DFT results

Ba2Sr2Mn3O10 [I4/mmm]; r²SCAN; net moment: 0.55 μB per atom